Computed values

KIrS₂ (112̄0) surface (R3m), 16.6-Å-thick slab / PBEsol / calculated smallest direct gap: 0.466 eV
Ba₆AgN (R3̄) / PBEsol / density of states within about 0.4 eV of the Fermi level: 1.159 states/eV per atom
Li₂RaSiS₄ (100) surface (I4̄2m), 9.9-Å-thick slab / N12 (remark: doubtful: it includes the strain energy of another functional's geometry) / surface energy: 0.4 J/m²
Rb2Hg4ScAlTe8 (P222) / vdW-DF2 / electron effective mass: 0.27 electron masses
TiAu₈ (I4/mmm) / LDA / density of states within about 0.4 eV of the Fermi level: 0.700 states/eV per atom
NbV₃O₈ (Cm), Fe_V (site 2 of 3), doped with 11.1% iron / r²SCAN / lattice constant a: 12.22 Å / lattice constant b: 3.738 Å / lattice constant c: 6.607 Å / mean distance from the doped site to its 6 nearest neighbours: 2.030 Å / change in volume per atom: 0.221 %
Nb₂In₅ (100) surface (P4/mbm), 5.0-Å-thick slab / PBEsol / work function: 4.5 eV
Mg₁₁ScB₄N₁₂ (Cm), dopants on mutually distant sites / r²SCAN / calculated widest gap near the Fermi level: 1.198 eV / calculated gap between filled and empty levels: 1.198 eV
CaRuRhC₂ (I4̄m2) / PET-OMAD-S (machine-learned potential) / elastic constant C44: 20.80 GPa / Poisson's ratio (Hill average): 0.300
HfZr2SnS8 (P3m1), Br substituting for S (site 1 of 8), 1 in 24 / r²SCAN+D3(BJ) (remark: doubtful) / substitution energy: 0.3 eV
TiRuRhZn, (110) thin film, thickness t ≈ 8 Å / vdW-DF-cx / work function: 4.3 eV
In₆GaP₅As₂ (Cm), As_P× (site 4 of 5), pure-element reservoirs, 42-atom supercell / rMS-RPBEl (remark: doubtful: it includes the strain energy of another functional's geometry) / formation energy: 0.1 eV
Ca₂ScSbO₆ (Fm3̄m) / PET-MAD-S 1.6 (machine-learned potential) / elastic constant C11: 328.7 GPa / elastic constant C12: 73.61 GPa / elastic constant C44: -50.45 GPa / highest zone-centre vibration of the computed cell: 868.9 cm⁻¹
BaIrGa₂ (P6₃/mmc), Zn_Ga, 1 of 16 replaced / HSE06 / density of states within about 0.4 eV of the Fermi level: 0.529 states/eV per atom
Mg2Si (P4/nmm) / MACE-MPA-0 (machine-learned potential) / formation energy: 0.0 eV per atom; vs measured: Mg2Si (cubic, Fm-3m): formation enthalpy = -63.59 kJ/mol
CaYPt₂ (Fm3̄m), Au_Pt, 1 of 16 replaced / HSE06 / density of states within about 0.4 eV of the Fermi level: 0.398 states/eV per atom
UPt3 (P63/mmc), (0001) surface, 5.0 Å film / PBEsol+SOC (remark: doubtful) / density of states within about 0.2 eV of the Fermi level: 1.813 states/eV per atom / largest spin moment on one atom: 1.090 μB / largest orbital moment on one atom, in size: 1.353 μB
Ni₃Au₃Te₈ (R3̄m), Ga_Au (4-fold site), 1 of 6 replaced / BLYP (remark: doubtful: it includes the strain energy of another functional's geometry) / substitution energy: -0.6 eV
face-centered cubic Pd, Re_Pd, doped with 3.7% rhenium / r²SCAN / density of states within about 0.4 eV of the Fermi level: 1.464 states/eV per atom
Hf₄CuGaC₂ (P6̄m2) / r²SCAN / lattice constant a: 3.267 Å / lattice constant c: 13.64 Å
BaSrRu₂O₆ (I4̄2m) / MACE-MPA-0 (machine-learned potential) / formation energy: -1.9 eV per atom
KLiZnTe₂ (100) surface (C2/m), 12.0-Å-thick slab / PBEsol / ionization energy: 4.2 eV
Sr2AuZn4Sn3 (C222), Co substituting for Zn (site 2 of 3), 1 in 12 / HSE06 / density of states within about 0.4 eV of the Fermi level: 0.283 states/eV per atom / spin polarisation near the Fermi level: -1.17 % / net spin moment of the cell: 2.026 μB / largest spin moment on one atom: 2.010 μB
MgCd2HgTe4 (Amm2), Ga substituting for Cd, 1 in 8 / AM05 (remark: doubtful: it includes the strain energy of another functional's geometry) / substitution energy: 0.7 eV